LAK on r²SCAN geometries run on amorphous InGaZnO4 with a low mass density of 5.53 g cm⁻³, H atom (of a hydroxyl; nearest O at 0.988 and 1.81 Å; its O has In at 2.06 Å (which has 5 O), In at 2.10 Å (6 O)) at interstitial H (charge +1; as a hydroxyl; nearest metals In at 2.6 Å, In at 2.6 Å, Ga at 2.8 Å, Zn at 3.1 Å and In at 3.1 Å) (remark: such values missed their lab check, which had only other elements; a learned potential made the glass; includes a lasting rearrangement of the glass) finished: quadrupole coupling C_Q of ²H = 0.223 MHz, field-gradient asymmetry η = 0.07